Computed values

Formula  Symmetry  Theory  Result
cubic Nb6FeSn  Pm-3, No. 200  r2SCAN  Nb 4d projected DOS at the Fermi level (states/eV per Nb atom) 1.03; Fe 3d projected DOS at the Fermi level (states/eV per Fe atom) 0.53; Sn 5s projected DOS at the Fermi level (states/eV per Sn atom) 0.033; Sn 5p projected DOS at the Fermi level (states/eV per Sn atom) 0.22
orthorhombic (O2)ZrF5  Cmmm, No. 65  r2SCAN+rVV10  EFG V_zz (Zr) 1.83 ×10²¹ V/m²; quadrupole asymmetry parameter for zirconium 0.55; absolute value of eQV_zz/h at the zirconium nucleus 7.77 MHz; highest NQR transition frequency for Zr 2.22 MHz
tetragonal La2Rh4Bi3Sb  P-4m2, No. 115  r2SCAN  theoretical E_g (with SOC) 0.00 eV
cubic Ni21Ge2B6  Fm-3m, No. 225  r2SCAN  EFG V_zz (Ge) 0.00 ×10²¹ V/m²; EFG V_zz (B) 0.29 ×10²¹ V/m²; quadrupole asymmetry parameter for boron 0.00; absolute value of eQV_zz/h at the boron nucleus 0.287 MHz; highest NQR transition frequency for B 0.144 MHz
LaY2Ni4Zn2  C2/m  r2SCAN  theoretical energy band gap 0.0 eV
AuBe5-type ZrNi5  F-43m  r2SCAN  ⟨V_Bader⟩(Zr) 12.5 Å^3; ⟨V_Bader⟩(Ni) 12.2 Å^3
ZrBr2Cl6  C2/c  r2SCAN+rVV10  volume per atom 29 Å³/atom
CoZr6N4  Cmcm  HSE06  theoretical energy band gap 0.0 eV